GGA-PBE predicts that the (112̄0) ordered Hf₀.₅Zr₀.₅NiSn surface [R3m, no. 160] (4.2 Å thick) has a theoretical minimum direct energy gap of 0.413 eV.
HSE06@PBE predicts that an ultrathin sheet of MoSeTe [P3m1, no. 156] (2L) has a theoretical minimum direct energy gap of 1.338 eV.